compound, case, theory, remark, Y 3d5/2 binding energy shift relative to the substrate peak [eV]
clean bixbyite Y2O3(111) surface, "surface Y atom (bonded to 5 O, and to Cl of the adsorbate; 0.9 Å below the adsorbate-free surface's top heavy atom; one of 3 alike) beside reacted HCl (split into Cl (on Y) and H (on O)), adsorbed at an areal density of 0.52/nm²", HSE06 ΔSCF on r²SCAN+rVV10 geometries, "its lab check passed, but had no case like this; other products may be lower; less sure for a transition metal in a compound", 0.33